gaseous CHClI, name: chloroiodomethyl radical
functional: B2GP-PLYP-D3(BJ)//ωB97X-D3(BJ)
remark: not checked against measurements
IE_v: 8.06 eV
vertical electron affinity: 0.56 eV
adiabatic electron affinity: 1.58 eV
vertical detachment energy (VDE) of the anion: 2.56 eV

strontium-doped ZrO2 in the polar Pca2_1 phase, Sr on 6.25% of cation sites with compensating V_O on 3.12% of O sites, (001) film, in-plane biaxial strain -2%, a single quasi-random Zr30Sr2O62 configuration
functional: DFT (LDA)
remark: not checked against measurements
a-axis length: 5.129 Å
unit-cell parameter b: 4.921 Å
unit-cell parameter c: 5.156 Å

yttrium-doped Hf0.5Zr0.5O2 in the polar Pca2_1 phase, Y on 6.25% of cation sites with compensating V_O on 1.56% of O sites, (111) film, +2% biaxial strain, Hf15Zr15Y2O63 SQS cell, homogeneous polarization switching via the tetragonal phase
functional: r2SCAN+rVV10
remark: this method missed its lab check; real films switch at far lower fields
intrinsic coercive field from max. dE/dP along the path, forward switching: 7.5 MV/cm
intrinsic switching field from the maximum slope of the energy path, backward: 6.8 MV/cm

Rh-on-Rh(111) thermal ALD (Rh(EtCp)(CO)2 → NH3 → H2), doses: 10 Pa for 2 s then 100 Pa for 10 s then 100 Pa for 10 s, with 5 s purges
functional: a mean-field microkinetic model on rev-vdW-DF2 (worse than guessing on published processes)
remark: this model missed its lab check; the model has no sink for the precursor's carbon, so any that stays limits growth; by-products leave only because the model's crowding weakens their binding; self-limited growth, with solid C favoured
net Rh gain per ALD cycle at a substrate temperature of 200 °C: 0.62 atoms/nm²
net Rh gain per ALD cycle at a substrate temperature of 300 °C: 3.4 atoms/nm²

amorphous oxide with a metal composition of In:Ga:Zn = 3:1:2, Ga atom (bonded to 5 O; 3.77 Å from the defect) at interstitial H (charge +1; as a hydroxyl; nearest metals Ga at 2.7 Å, In at 2.8 Å, In at 2.8 Å, In at 2.8 Å and Zn at 2.9 Å)
functional: LAK on r2SCAN geometries
remark: such values missed their lab check; a learned potential made the glass; includes a lasting rearrangement of the glass; the sign means little, as η is near 1
C_Q (e²qQ/h) of ⁷¹Ga: 16.8 MHz

gas-phase dissociation HfCl2(NEtMe)⁺ (rearranged) → HfCl2⁺ + NEtMe
functional: ωB97M-V//ωB97X-D3(BJ)
remark: not checked against measurements
ΔE_diss(0 K): 5.17 eV

reaction cyclo[CH(Si)CHCHCHCH]* → (Cp)* + Si* on Si-terminated MnP-type RhSi(011) (axes b < a < c)
functional: rev-vdW-DF2
remark: not checked against measurements
energy change of the surface reaction, each species adsorbed on its own: -0.04 eV

gaseous AlMe2(PH3), name: dimethyl(phosphine)aluminium
functional: CCSD(T)//ωB97X-D3(BJ)
remark: not checked against measurements
IE_v: 6.00 eV
ionization energy (adiabatic): 5.24 eV
vertical electron affinity: 0.33 eV
adiabatic electron affinity: 0.68 eV
vertical detachment energy (VDE) of the anion: 0.94 eV